Computed values

We ran PBEsol+D3 on monoclinic C21H12OTe2 (P2/c) (remark: doubtful: the cells may differ in a second way, such as a distortion that only some of them made, so their differences needn't come from the stated change) and found that its calculated E_gap is 0.63 eV.
We ran WC on cubic Ag1 In4 Ni3 (Im-3m) and found that its calculated E_gap is 0.00 eV.
When monoclinic ordered ZnInAsSe0.5S0.5 (Pm) (+2.25% shear strain between [100] and [010]) is calculated with DFT-HSE06, the calculated E_gap is 0.94 eV.
When tetragonal Ag1 C1 Mn1 Sc2 (P4/mmm) (+1.5% shear strain between [001] and [110]) is calculated with DFT-r2SCAN, the calculated E_gap is 0.00 eV.
When trigonal Be3 S4 Te2 Zn3 (P3m1) (+1.5% biaxial strain in the (0001) plane, other dimensions held) is calculated with DFT-PBEsol, the calculated E_gap is 1.31 eV.
When tetragonal Fe4 Ga5 Ir1 (P4/mmm) (on the lattice of Fe4IrAl5) is calculated with DFT-PBEsol, the calculated E_gap is 0.00 eV.
We ran DFT (LDA) on hexagonal Al3 Co1 Si2 Y3 (P-62m) and found that its calculated E_gap is 0.00 eV.
We ran DFT (LDA) on Ge4SeTe3 (Cm) (-3.6% biaxial strain in the (001) plane, other dimensions held) (remark: doubtful: the gap is so narrow that the bands may be crossed or inverted) and found that its calculated E_gap is 0.14 eV.
We ran GW (G0W0 from PBEsol) on tetragonal Nb1 O4 Rb3 (I-42m) (+4.5% biaxial strain in the (100) plane) and found that its calculated E_gap is 4.91 eV.
We ran DFT-HSE06 on hexagonal ordered NaSe0.5S0.5 (P63mc) and found that its calculated E_gap is 1.88 eV.
When orthorhombic Rh1 Ta5 (Cmmm) is calculated with BEEF-vdW, the calculated E_gap is 0.00 eV.
We ran HSE12 on trigonal N2 P1 U2 (P-3m1) and found that its calculated E_gap is 0.00 eV.